rev-vdW-DF2//r2SCAN+rVV10 predicts that HfCp(NMe2)3 adsorbed on bare β-Si3N4(0001) (coverage 0.67 per nm², reacted: split into HfC11H22N3 (on N and Si) and H (on N), 1 C-H bond opened) (remark: not checked against measurements; the surface is metastable, as it has a lower form; other products may be lower) has a reaction energy for chemisorption from the gas, with reaction at the surface (negative = exothermic) of -5.69 eV.

ωB97M-V//r2SCAN+rVV10 gives InMe3 adsorbed on bare Ge(111), with adatoms and rest atoms (2×2) (coverage 0.60 per nm², reacted: split into InC2H6 (on Ge) and CH3 (on Ge), 1 In-C bond opened) (remark: the same calculation in r2SCAN+rVV10 missed its lab check; other products may be lower) a reaction energy for chemisorption from the gas, with reaction at the surface (negative = exothermic) of -2.35 eV.

rev-vdW-DF2//r2SCAN+rVV10 gives acetylacetone (enol) adsorbed on bare rutile GeO2(110) (coverage 0.93 per nm², reacted: split into C5H7O2 (on Ge) and H (on O), 1 O-H bond opened) (remark: depends on the slab's thickness; other products may be lower) a reaction energy for chemisorption from the gas, with reaction at the surface (negative = exothermic) of -2.07 eV.

ωB97M-V//r2SCAN+rVV10 gives ZnEt2 adsorbed on bare diamond(100), with symmetric dimers (2×1) (coverage 0.99 per nm², reacted: split into ZnC2H5 (on C) and C2H5 (on C), 1 Zn-C bond opened) (remark: the same calculation in r2SCAN+rVV10 missed its lab check; other products may be lower) a reaction energy for chemisorption from the gas, with reaction at the surface (negative = exothermic) of -4.35 eV.

r2SCAN+rVV10 gives HCOOH adsorbed on amine-functionalized monoclinic HfO2(001) with bridging NH2 and bridging OH at 3.8 and 3.8 per nm², respectively (coverage 0.95 per nm², reacted: split into CHO2 (on Hf) and H (on N), 1 O-H bond opened) (remark: not checked against measurements; the surface is metastable, as it has a lower form; other products may be lower) a reaction energy for chemisorption from the gas, with reaction at the surface (negative = exothermic) of -1.85 eV.

r2SCAN+rVV10 gives SiMe3(NMe2) adsorbed on bare amorphous Al2O3 (coverage 0.90 per nm², reacted: split into SiC4H12N (on Al and O) and CH3 (on Al), 1 Si-C bond opened) (remark: not checked against measurements; one small patch, and a learned potential made the glass; other products may be lower) a reaction energy for chemisorption from the gas, with reaction at the surface (negative = exothermic) of -2.56 eV.

vdW-DF2 predicts that Pt(111) with adsorbed W(CO)6 and no other surface species or termination layer (coverage 0.94 per nm², reacted: split into WC5O5 (on Pt) and CO (on Pt), 1 W-C bond opened) (remark: the same calculation in r2SCAN+rVV10 missed its lab check; other products may be lower) has a reaction energy for chemisorption from the gas, with reaction at the surface (negative = exothermic) of -1.61 eV.

r2SCAN+rVV10 gives MoO2Cl2/GaN(0001), H on 3/4 of the outermost Ga atoms (coverage 0.95 per nm², reacted: MoO2HCl2 (with H from the surface, on Ga and H)) (remark: not checked against measurements; the slab has an unscreened polarization field; other products may be lower) a reaction energy for chemisorption from the gas, with reaction at the surface (negative = exothermic) of -2.07 eV.